PbCO₃ (lead carbonate) (Pmmn), 4 GPa by hybrid DFT (HSE06) → calculated smallest valence-to-conduction band gap at the same k-point 5.335 eV [lab value: PbCO3 (Pnma) at ambient pressure: band gap = 4.4 eV]